Simulation summary

Compound & Case & Functional & Remark & N 1s ΔBE due to the defect (initial state, single atom, r = 0.5 Å from the defect centre) [eV] & Si 2p ΔBE due to the defect (initial state, single atom, r = 1.9 Å from the defect centre) [eV] & Si 2p ΔBE due to the defect (initial state, single atom, r = 2.0 Å from the defect centre) [eV] & N 1s ΔBE due to the defect (initial state, single atom, r = 2.7 Å from the defect centre) [eV] & N 1s ΔBE due to the defect (initial state, single atom, r = 2.9 Å from the defect centre) [eV] & N 1s ΔBE due to the defect (initial state, single atom, r = 3.1 Å from the defect centre) [eV] \\
\hline
Si3N4 on Si(001) & N dangling bond (backed by two Si) with added H (charge +2; 0.1 Å into the amorphous Si3N4 from the interface; nearest its centre are H at 0.5 Å, N at 0.5 Å and Si at 1.9 Å) in a stack & PBEsol on HSE06 geometries & atoms' shifts narrowly missed their lab check; one small model of the interface; includes a wider rearrangement of the stack & 0.68 & 0.31 & 0.63 & 0.06 & 0.25 & 0.72 \\